At the r2SCAN level, Sc6NiSi3 in Amm2 shows a magnetization M of 0.09 Bohr magnetons per atom.
At the r2SCAN level, tetragonal NiSr2SiO5 in P4/mmm, #123 shows a magnetization M of 0.00 Bohr magnetons per atom.
At the r2SCAN level, rhombohedral Co15Fe2Y2 in R-3m, #166 shows a magnetization M of 1.60 Bohr magnetons per atom.
At the r2SCAN+U level, monoclinic V2FeNiLiO8 in Cm, #8 shows a magnetization M of 0.00 Bohr magnetons per atom.
According to r2SCAN, orthorhombic HfNaI5 in Pnna, #52 has a magnetization M of 0.00 Bohr magnetons per atom.
At the r2SCAN level, hexagonal BaNaSb in P6_3/mmc, #194 shows a magnetization M of 0.00 Bohr magnetons per atom.
At the r2SCAN level, tetragonal Ta2Na2CSb2 in I4/mmm, #139 shows a magnetization M of 0.00 Bohr magnetons per atom.
According to r2SCAN+rVV10, NaNiF4 in P21/c (remark: the magnetic order is undecided) has a magnetization M of 0.17 Bohr magnetons per atom.
According to r2SCAN, Ti2Ni2Sn in P42/mnm has a magnetization M of 0.00 Bohr magnetons per atom.
According to PBE, hexagonal RuCrAs in P-62m, #189 has a magnetization M of 0.00 Bohr magnetons per atom.
According to r2SCAN+U+rVV10, trigonal NbMnI6 in P-31m, #162 (remark: the magnetic order is undecided) has a magnetization M of 0.50 Bohr magnetons per atom.
According to r2SCAN, trigonal MnNiS2 in P-3m1, #164 has a magnetization M of 1.75 Bohr magnetons per atom.
According to r2SCAN, rhombohedral GdNa3Br6 in R-3, #148 (remark: the magnetic order is undecided) has a magnetization M of 0.70 Bohr magnetons per atom.
According to PBE, tetragonal AlIr5Hf2B2 in P4/mbm, #127 has a magnetization M of 0.00 Bohr magnetons per atom.
According to r2SCAN, trigonal Zn2Mg3CaP4 in P-3m1, #164 has a magnetization M of 0.00 Bohr magnetons per atom.
According to r2SCAN, layered LiMoO2 in R-3m has a magnetization M of 0.00 Bohr magnetons per atom.